Calculated properties

| formula | symmetry | method | remark | bulk modulus [GPa] |
|---|---|---|---|---|
| CaPd₂Zn₂ | I4/mmm | PBEsol | - | 86 |
| Mg₂La₂Ag₂SiGe₃ | C2 | SevenNet-0 (machine-learned potential) | - | 69 |
| Fe₃GaZn₂ | P6/mmm | MACE-MPA-0 (machine-learned potential) | not the ground state | 113 |
| LaCuSnS₃ | P2₁/m | PBEsol | - | 36 |